DFT results

NiMoSi (F-43m) by DFT (LDA) => near-Fermi-level density of states (DOS, window half-width ≈ 0.2 eV) 1.410 states/eV per atom, ⟨v_F⟩ 1.912 10⁵ m/s, spin polarization near E_F 11.64 %, largest local spin magnetic moment μ_spin 0.556 Bohr magnetons